Calculated properties

Q: What does LDA give for Mg3ZnO4 (space group Pmmm)?
A: The cell volume per atom is 9.1 Å³/atom.

Q: What does PBEsol give for Zr2Pd2Ag2InAl (space group P-4m2)?
A: The cell volume per atom is 17.5 Å³/atom.

Q: What does PBEsol give for hexagonal titanium diarsenide (space group P6422)?
A: The cell volume per atom is 16.0 Å³/atom.

Task: estimate the HSE06 result for tetragonal YScIn2N4 (space group P4mm) ((001) in-plane biaxial strain of +1%).
Answer: cell volume per atom 12.9 Å³/atom